Compound; Functional; Remark; Reaction energy (each species adsorbed separately) [eV]
reaction cyclo[C(CC)CCCHCHCH]* → cyclo[C(C)CCCHCHCH]* + C* on Ru(10-15); rev-vdW-DF2; not checked against measurements; -0.10
formation of Mo((CH₃)₃CN)* and CH₃C(CH₂)(CH₃)N* from the adsorbed Mo(CH₃C(CH₂)(CH₃)N)((CH₃)₃CN) complex on Mo(111); rev-vdW-DF2; this method puts whole depositions too far uphill; 0.60